At the PBEsol level, substitutional Cl on the F site (Cl_F) (2-fold site) in tetragonal CaAg₅F₈ in I4̄ (1 of 16 replaced) shows an average DOS within approximately ±0.4 eV of the Fermi level of 0.365 states/eV per atom.
At the r²SCAN+D4 level, rhombohedral CaPS₃ in R3̄ shows a hole conductivity effective mass (directional harmonic mean) of 1.487 m_e.
According to PBEsol, the (100) surface of Ir2CoZn in I-4m2 (5.5 Å film) has an average DOS within approximately ±0.2 eV of the Fermi level of 1.444 states/eV per atom, a spin polarization around the Fermi energy of -31.94 % and a maximum local spin moment of 1.462 Bohr magnetons.
At the r2SCAN level, rhombohedral La₂CoSi(112̄0) surface in R3m (8.1 Å slab) shows an E_vac − E_CBM of 2.90 eV.
According to LDA, rhombohedral ordered PbIn₁.₅Ga₀.₅O₄ in R3̄m has a calculated band gap of 1.34 eV.
At the HSE06 level, the (110) surface of FeCo2 in C2/m (10.2 Å film) (remark: doubtful: it includes the strain energy of another functional's geometry) shows a specific surface energy of 2.52 J/m².
According to r2SCAN, S substituting for O (2-fold site) in Al5N3O3 in Pmm2 (1 in 12) has a lattice parameter along the a axis of 3.063 Å, a b-axis length of 9.415 Å, a c of 4.378 Å, a ⟨d⟩ from the doped site to its 2 NNs of 2.152 Å and a ΔV_atom/V_atom of 1.752 %.
According to LDA, a sheet of CdI2 has an E_vac − E_CBM of 3.75 eV.
According to r2SCAN, Se substituting for Br in NaIBr2 in P63/mmc (1 in 16) has a net magnetic moment of the simulation cell (spin only) of 1 Bohr magnetons and a maximum local spin moment of 0.317 Bohr magnetons.
According to r2SCAN, substitutional P on the N site (P_N) (site 1 of 4) in monoclinic InAl₂N₂As in Cm (1 of 12 replaced) has a substitutional energy of 0.55 eV.
At the PBEsol level, hexagonal Ca₃WN₃ in P6₃/m shows an elastic stiffness c33 of 137.0 GPa, an elastic stiffness c44 of 45.47 GPa, a ν (Hill average) of 0.290, a longitudinal sound velocity v_l (polycrystalline) of 4.932 km s⁻¹, an aggregate shear-wave velocity V_S of 2.681 km s⁻¹ and an elastic-constant Debye temperature T_D of 345.5 K.
At the HSE06 level, S substituting for O (site 2 of 4) in Na4GeO4 in P-1 (1 in 16) shows a calculated widest band gap in the vicinity of the Fermi level of 4.133 eV and a calculated E_LUMO − E_HOMO of 4.133 eV.
According to PBEsol, W4Co8NiPt3 in I4/mmm has an E_f of -0.08 eV per atom.
According to OFR2, CaZr4Zn5 in P4/mmm (remark: doubtful: it includes the strain energy of another functional's geometry) has an E_f of -0.26 eV per atom.
At the HISS level, substitutional Cl on the O site (Cl_O) (next to 2 Al) in brownmillerite Ca₂MnAlO₅ (1 of 20 replaced) shows an average DOS within approximately ±0.4 eV of the Fermi level of 0.019 states/eV per atom, a net magnetic moment of the simulation cell (spin only) of 17 Bohr magnetons and a maximum local spin moment of 3.873 Bohr magnetons.
According to PBEsol, a neutral Al-on-In antisite (site 1 of 2) in In2GaAlP4 in P3m1 (32-atom cell, from the pure elements) has an energy of formation of -0.84 eV.
At the PBEsol level, orthorhombic CsHO(100) surface in Pnma (8.8 Å slab) shows a specific surface energy of 0.23 J/m².
According to PBEsol, substitutional H on the O site (H_O) (next to 3 Co and 1 Zn) in monoclinic CoZnO₂ in Pc (1 of 16 replaced) has an average DOS within approximately ±0.4 eV of the Fermi level of 0.476 states/eV per atom, a spin polarization around the Fermi energy of 6.47 %, a net magnetic moment of the simulation cell (spin only) of 0.790 Bohr magnetons and a maximum local spin moment of 2.166 Bohr magnetons.
At the r2SCAN level, substitutional vanadium on the Cu site (site 2 of 2) in famatinite-type Cu₃AsSe₄ (6.67% V substitution) shows an average DOS within approximately ±0.4 eV of the Fermi level of 0.364 states/eV per atom.
At the PBEsol level, PbFCl-type NdSF(001) surface (6.8 Å slab) shows a maximum local spin moment of 3.000 Bohr magnetons.
At the MACE-MPA-0 (machine-learned potential) level, monoclinic Ir₄YBiO₁₂ in C2/m shows an average volume per atom of 13.0 Å³/atom.
At the HSE06 level, monoclinic TlHClBr(010) surface in Cm (12.5 Å slab) shows an E_vac − E_CBM of 2.20 eV.
According to HSE12s, a neutral Pt self-interstitial (Ptᵢ) in trigonal SnPt₄Se₁₀ in P3̄m1 (45-atom simulation cell) (remark: doubtful: the cells may differ in a second way, such as a distortion that only some of them made, so their differences needn't come from the stated change) has an average DOS within approximately ±0.4 eV of the Fermi level of 0.123 states/eV per atom.
At the HSE06 level, a neutral Ti self-interstitial (Tiᵢ) in monoclinic Hf₂TiGeO₈ in P2 (pure-element reservoirs, 36-atom supercell) shows an energy of formation of 0.43 eV.
According to TM, a neutral Li interstitial in Si7C5 in Pm (24-atom cell) has an average DOS within approximately ±0.4 eV of the Fermi level of 0.144 states/eV per atom.
At the MACE-MPA-0 (machine-learned potential) level, orthorhombic LiTlSSe in I2₁2₁2₁ shows a B_0 of 27 GPa.
According to r2SCAN, rhombohedral SrPbSe₂(112̄0) surface in R3̄m (4.4 Å slab) has an E_vac − E_CBM of 2.09 eV.
According to PBEsol, substitutional Re on the In site (Re_In) in ε-diindium trisulfide (1 of 12 replaced) has a substitutional energy of 1.45 eV.
At the HSE06 level, neutral interstitial O (Oᵢ) in tetragonal Ti₃Sb in I4/mmm (36-atom simulation cell) shows an average DOS within approximately ±0.4 eV of the Fermi level of 0.591 states/eV per atom, a spin polarization around the Fermi energy of 11.26 %, a net magnetic moment of the simulation cell (spin only) of 6.616 Bohr magnetons and a maximum local spin moment of 1.117 Bohr magnetons.
At the r2SCAN level, substitutional Nb on the In site (Nb_In) in delafossite copper indium oxide (25% Nb substitution) (remark: doubtful: two programs disagree under PBEsol) shows a ⟨d⟩ from the doped site to its 6 NNs of 2.123 Å and a ΔV_atom/V_atom of 0.578 %.
According to rev-vdW-DF2, the (10-10) surface of Hf5MoN6 in P-62m (4.6 Å film) has a workfunction of 3.80 eV.
At the PET-OMat-S (machine-learned potential) level, trigonal Rh₂NiIn₃ in P3̄m1 shows a minimum optical phonon frequency ω_min at the Γ point (imaginary modes negative) of 28.57 cm⁻¹.